DFT results

Zr3Se, slab model of the (110) surface, roughly 8 Å in thickness, outermost Zr sites occupied by Ti | PBEsol | work function φ 3.5 eV
(1 0 0) tetragonal YScSb surface (P4/nmm), slab thickness = 6.4 Å | HSE03 | work function φ 3.5 eV
YbCu2Si2, slab model of the (100) surface, roughly 8 Å in thickness, outermost Cu sites occupied by Au | PBEsol | work function φ 4.4 eV
OsTe2 (Pnnm), (100) surface, 15.8 Å film | MS-PBEl | work function φ 4.5 eV
ScHf2Zn9, slab model of the (100) surface, slab thickness of about 8 Å, surface indexed in the ordered cell | HSE06 | work function φ 4.0 eV
monoclinic Hf2TiTe6 (C2/m), 2D sheet, number of layers: 1 | LDA | work function φ 5.1 eV
Ru3ZnSi2 (P4/mmm), (110) surface, 8.2 Å film | r2SCAN | work function φ 4.7 eV
La3AlO (Cmcm), (100) surface, 5.7 Å film | r2SCAN | work function φ 2.4 eV
(0 0 1) monoclinic MgAgF4 surface (P21/c), slab thickness = 13.5 Å | r2SCAN | work function φ 7.2 eV
YScCu2Ga2 (P-3m1), (11-20) surface, 8.5 Å film | PBEsol | work function φ 4.2 eV
Ca2RhGeSn (C2/m), (010) surface, 6.6 Å film | r2SCAN+D3(BJ) | work function φ 3.6 eV
CaCu2P2 (P4/nmm), (100) surface, 7.9 Å film | PBEsol | work function φ 4.2 eV